Crystal	Space group	Theory	Result
Mg3V2O8	I-4	r2SCAN+U	shear modulus G 52 GPa; elastic modulus (E) 136 GPa
tetragonal SnBa3Te5	I4/mcm	r2SCAN+rVV10	ΔH_f -1.41 eV per atom
trigonal MnNi8O9	P-31m	r2SCAN+U	bulk modulus B_0 206 GPa
monoclinic Al2Ca2S5 (100) surface	C2/c	r²SCAN	ionisation energy 6.48 eV